Compound & Space group & Case & Method & Remark & Result \\
\hline
cubic strontium gallium aluminum germanide (Sr4Ga7Al3Ge13) & P-43n, #218 & - & DFT (r2SCAN) & - & net magnetization 0.00 Bohr magnetons per atom \\
monoclinic O5Sb2Ti & P21/m, #11 & - & hybrid DFT (HSE06) & - & net magnetization 0.00 Bohr magnetons per atom \\
rhombohedral B3NbO13Ti3 & R3, #146 & (10-11) slab & DFT (r2SCAN) & - & specific surface energy 0.83 J/m2 \\
orthorhombic K2Se2Te & Cmc21, #36 & - & r²SCAN+rVV10 & - & theoretical density 3.86 g/cm³; decomposition energy (negative if stable) -47 meV/atom; cohesive energy 2.93 eV atom⁻¹ \\
hexagonal MgTe (magnesium telluride) & P6422, #181 & - & DFT (r2SCAN) & - & high-frequency dielectric constant ε∞ 6.32 \\
tetragonal MnFeAl2 intermetallic & I4/mmm, #139 & - & DFT (r2SCAN) & - & theoretical density 5.11 g/cm³; decomposition energy (negative if stable) -7 meV/atom; cohesive energy 4.06 eV atom⁻¹; electronic DOS g(EF) 0.47 per eV per atom \\
rhombohedral Bi6O12Te & R-3, #148 & temperature: 300 & Boltzmann equation in r²SCAN+rVV10 & - & lattice thermal conductivity (κxx + κyy + κzz)/3 at 300 K (r2SCAN, BTE) 2.48 W/m·K; κ_lat along the lowest-conductivity axis (T = 300 K, BTE, r²SCAN) 2.01 W/m·K; max-to-min anisotropy ratio of the phonon thermal conductivity at 300 K from r²SCAN BTE calculations 1.71; r2SCAN BTE mode-averaged phonon linewidth normalized by frequency at 300 K 3.44 %; fraction of the phonon thermal conductivity carried by interband tunneling at 300 K (r2SCAN BTE) 15.51 % \\
orthorhombic yttrium tantalum iridium antimonide (YTaIr2Sb2) & Pmn21, #31 & - & DFT (r2SCAN) & - & theoretical density 11.56 g/cm³; decomposition energy (negative if stable) 16 meV/atom; cohesive energy 6.11 eV atom⁻¹ \\
cubic HfMn intermetallic & Pm-3m, #221 & - & DFT (r2SCAN) & - & calculated electronic band gap 0.00 eV \\
monoclinic lutetium tin oxide (Lu2Sn4O7) & P21, #4 & - & DFT (r2SCAN) & - & net magnetization 0.00 Bohr magnetons per atom \\
cubic zirconium ruthenium telluride (ZrRuTe) & F-43m, #216 & - & DFT (r2SCAN) & - & atomic volume 20.8 Å3/atom \\
orthorhombic AlBrTe & Pbca, #61 & - & DD-r²SCANH with spin-orbit coupling & - & calculated electronic band gap 4.39 eV \\
tetragonal Ba8NaO24Sb7 & I-4m2, #119 & - & r²SCAN+rVV10 & - & theoretical density 6.68 g/cm³; cohesive energy 5.01 eV atom⁻¹ \\
orthorhombic In4SeTe2 & Pnnm, #58 & - & r²SCAN+rVV10 & - & calculated electronic band gap 0.16 eV \\
BaSnGeSbAs & Pmm2 & - & Boltzmann equation in r²SCAN & without scattering by electrons & max-to-min anisotropy ratio of the phonon thermal conductivity at 300 K from r²SCAN BTE calculations 1.38; κ_lat along the lowest-conductivity axis (T = 300 K, BTE, r²SCAN) 0.54 W/m·K; lattice thermal conductivity (κxx + κyy + κzz)/3 at 300 K (r2SCAN, BTE) 0.65 W/m·K \\
cubic BaSrHgSn intermetallic & F-43m, #216 & - & AMSET without the carriers' screening of phonons (r²SCAN's bands fitted to HSE06's, with spin-orbit coupling) & - & p-type Seebeck coefficient S (10¹⁹ cm⁻³, 300 K, AMSET) 340 uV/K; polar optical phonon scattering rate of holes in the pure crystal at 300 K 13.0 per ps; fraction of hole scattering due to polar phonons in the pure crystal at 300 K 81 % \\